Simulation summary

Crystal & Space group & System & Method & Lattice constant a [Å] & Lattice constant c [Å] & Density [g/cm³] & Mean distance to the nearest neighbour [Å] & Shortest distance from O to its first shell of neighbours [Å] & Longest distance from O to its first shell of neighbours [Å] \\
\hline
FeZnPb$_{2}$O$_{6}$ & No. 146 & under uniaxial strain of +3% in the [0001] direction & DFT (r2SCAN) & 5.425 & 14.92 & 8.274 & 1.977 & 1.869 & 2.477 \\